thermal-mode ALD Rh on Rh(111) (precursor: Rh(2,4-pentanedionate)(CO)₂, co-reactant: H₂O) (doses: 10 Pa for 2 s then 100 Pa for 10 s, with 5 s purges, acac: acetylacetonate) was studied in a mean-field microkinetic model on r²SCAN+rVV10//rev-vdW-DF2 (worse than guessing on published processes) (remark: this model missed its lab check; the model has no sink for the precursor's carbon, so any that stays limits growth; the slab's lower magnetic state isn't used; no growth of Rh, with solid C favoured; that may be false, as this functional puts deposition too far uphill), where its net Rh atom uptake per ALD cycle at 200 °C equals 0.023 atoms/nm².